DFT results

## Au
DFT (PBE) results
single-crystal elastic constant C44: 27.22 GPa
experiment: C44 = 42 GPa (fcc, 298 K)